MS-PBEl predicts that SrHOBr(11-20) surface (P6_3mc) (thickness t = 6.2 Å) (remark: doubtful: it includes the strain energy of another functional's geometry) has a specific surface energy of 0.32 J/m2.
PET-OMat-S (machine-learned potential) predicts that V3C2 (Cmcm) has a ΔHf of -0.53 eV/atom.
HISS gives Al3Mn4Ta(110) surface (P4/mmm) (thickness t = 4.2 Å) a theoretical band gap of 0.00 eV.
hybrid DFT (HSE06) predicts that N substituting for O (site 4 of 4) in GdInO3 (P63cm) (1 in 18) (remark: doubtful) has a theoretical maximum gap around the Fermi energy of 2.435 eV.
hybrid DFT (HSE06) gives neutral V(Mg) in Bi3Mg4 (I-43d) (supercell of 28 atoms) a density of states N(E) averaged over approximately EF ± 0.4 eV of 0.508 states/eV per atom.
DFT (PBEsol) gives Ba4Cu3 (C2/m) a Debye temperature ΘD from the average sound velocity of 133.9 K.
hybrid DFT (HSE06) predicts that Pb(Al) (4-fold site) in Al6AgCa (P4/mmm) (1/24 substitution) has a density of states N(E) averaged over approximately EF ± 0.4 eV of 0.229 states/eV per atom.
SevenNet-l3i5 (machine-learned potential) gives Ni2PdPtFe2(110) surface (P4/mmm) (thickness t = 7.4 Å) a specific surface energy of 1.89 J/m2.
r2SCAN+D3(BJ) gives RhPCl2 (P3m1) a hole effective mass (harmonic mean over directions) of 1.340 m0.
DFT (PBEsol) predicts that neutral V(I) (site 2 of 2) in NbCs2ClI5 (I4mm) (supercell of 36 atoms) has a density of states N(E) averaged over approximately EF ± 0.4 eV of 0.765 states/eV per atom.
DFT (r2SCAN) gives Cd(Au) in GaCr4AuS8 (F-43m) (1/4 substitution) (remark: not the ground state) a ΔE_sub of -0.87 eV.
DFT (PBEsol) gives Hg2Cd3SeTe4(11-20) surface (R3m) (thickness t = 9.1 Å) a specific surface energy of 0.22 J/m2.
PBEsol+D3(BJ) predicts that the (010) surface of SrHOI (Pnma) (6.3 Å film) has an ionisation energy of 4.99 eV.
rev-vdW-DF2 predicts that neutral V(Sb) (site 2 of 2) in GeSb2Se4 (R3m) (supercell of 28 atoms) has a mean radial displacement of the defect's first coordination shell (positive outward) of -0.011 Å and a maximum displacement of a host atom from its unrelaxed position of 0.388 Å.
DFT (r2SCAN) gives AlBiO3(001) surface (Pcca) (thickness t = 14.7 Å) an ionisation energy of 5.86 eV.
DFT (PBEsol) gives Ti(Eu) in LaEuI4 (C2/c) (1/4 substitution) a lattice parameter a of 10.01 Å, a b of 14.56 Å, a cell parameter along the c axis of 7.363 Å, an average bond length at the dopant site (8 nearest neighbors) of 3.320 Å and a relative change in volume per atom of -1.857 %.
DFT (LDA) gives MnSrF6 (R-3m) a net spin moment of 0.38 μB per atom.
WC predicts that neutral V(Ge) (next to 1 Ni, 3 Pt and 6 Ti) in NiPt3Ti4Ge4 (Amm2) (supercell of 24 atoms) has a net magnetic moment of the simulation cell (spin only) of 0.019 μB and a largest single-site spin moment (m_max) of 0.004 μB.
TASK gives Rh substituting for Nb in ilmenite-type LiNbO3 (R-3) (1 in 8) a net magnetic moment of the simulation cell (spin only) of 2 μB and a largest single-site spin moment (m_max) of 1.117 μB.
DFT (PBEsol) gives a neutral Te vacancy (site 2 of 4) in CsTe4 (P21/c) (40-atom cell, Cs-rich) an E_f of 0.17 eV.
PET-OMAD-S (machine-learned potential) gives AgSi2Bi2As (Cc) an aggregate shear-wave velocity VS of 1.436 km/s and a Debye temperature ΘD from the average sound velocity of 159.8 K.
DFT (PBEsol) gives Zn2CuPd6 (Fmmm) a bulk modulus B of 183 GPa.
hybrid DFT (HSE06) predicts that neutral V(C) (site 2 of 5) in ordered Ta0.5Nb0.5C (P-1) (supercell of 32 atoms) has a density of states N(E) averaged over approximately EF ± 0.4 eV of 0.292 states/eV per atom.
TM gives AuCo2Zr3 (P4/mmm) a spin polarization ratio near the Fermi energy of 28.76 % and a largest single-site spin moment (m_max) of 1.244 μB.
DFT (PBEsol) predicts that neutral V(As) (site 4 of 4) in AlIn5As6 (R3) (supercell of 48 atoms) has a theoretical maximum gap around the Fermi energy of 0.558 eV and a theoretical energy gap between occupied and unoccupied states of 0.000 eV.
SOGGA gives N(Se) in Zr5Sb3Se (P6_3/mcm) (1/4 substitution) a density of states N(E) averaged over approximately EF ± 0.4 eV of 0.536 states/eV per atom.
HISS predicts that SnCdPb2Te4(11-20) surface (R3m) (thickness t = 6.7 Å) has a theoretical band gap of 0.77 eV.
DFT (LDA) predicts that ordered Ba0.5Sr0.5F(11-20) surface (R-3m) (thickness t = 11.0 Å) has an electron work function of 2.36 eV.
BEEF-vdW predicts that the (110) surface of Mg2YAu (Cmcm) (12.1 Å film) has a theoretical band gap of 0.00 eV.
r2SCAN+SOC gives the (010) surface of SrLaAuSTe2 (Cmcm) (21.6 Å film) (remark: doubtful: it includes the strain energy of another functional's geometry) a specific surface energy of 0.58 J/m2.
PBEsol+DMFT predicts that a sheet of TaNi2Te2 (Pnma) (2 layers) has a theoretical band gap of 0.00 eV.
mBEEF predicts that CaSrSe2S2 (Pnc2) has an average volume per atom of 25.0 Å^3/atom.